DFT results

Task: estimate the r2SCAN meta-GGA result for a Zn atom (bonded to 5 O; 3.64 Å from the defect) at an O vacancy holding two H (charge 0; as two H on metals; the missing O was bonded to 3 In and 1 Zn; nearest metals In at 2.1 Å, In at 2.3 Å, Zn at 2.3 Å, In at 2.4 Å and Zn at 2.9 Å) in a-InGaZnO4 (remark: such values missed their lab check; a learned potential made the glass; includes a lasting rearrangement of the glass).
Answer: ⁶⁷Zn C_Q 29.4 MHz and η (EFG) 0.82